r2SCAN+U gives Ba3MnTi2O8 [P-3m1] (remark: has imaginary modes) a maximum imaginary frequency in the phonon spectrum (given as negative) of -78 cm⁻¹, a high-frequency edge of the phonon DOS of 894 cm⁻¹ and a highest zone-center longitudinal optical phonon frequency of 885 cm⁻¹.
r2SCAN+rVV10 gives Au3TaTe4 [P-43m] (T = 300 K) a lattice thermal conductivity of 1.9 W/(m·K), a lattice thermal conductivity without isotope scattering of 1.9 W/(m·K), a phonon thermal conductivity κph in grains of size 100 nm of 0.93 W/(m·K), a thermal diffusivity of the lattice of 1.4 mm²/s, a CV of 1.34 MJ/(m³ K) and an anharmonic phonon line width in % of frequency (heat-capacity-weighted average) of 2.9.